1. hydroxylated α-Al$_{2}$O$_{3}$(0001) slab carrying 15.3 bridging OH groups per square nanometre, reaction O-H* + O-Al(acac)2* → (O)2Al(acac)* + Hacac (later ligand exchange; following O-H* + Al(acac)3 → O-Al(acac)2* + Hacac; the grafted Al is bonded to one O and two OH of the surface), simulation cell of area 1.37 nm²: r²SCAN+rVV10 (remark: this method missed its lab check on barriers; the path ends above the lowest product, and the step's own rise may be far lower) overall barrier height including desorption, max(E$_{j}$ − E$_{i}$) over all states i and later states j 1.90 eV